DFT results

freestanding rutile-type SnO$_{2}$ (P42/mnm) nanosheet with (100) faces and a thickness of 5 cation layers, bare
functional: r2SCAN+rVV10
remark: not checked against measurements
surface stress σ$_{s}$ parallel to the 3.20 Å side of the cell (+ tensile, − compressive): 4.65 N/m
τ$_{⊥}$ (surface stress normal to the 3.20 Å cell edge, tension positive): -0.42 N/m
abs. shear surface stress (along the 3.20 Å cell axis): 0.00 N/m